According to r²SCAN, orthorhombic titanium tantalum antimonide (TiTa2Sb) (Ama2, no. 40) has a volume per atom of 18.1 Å3/atom.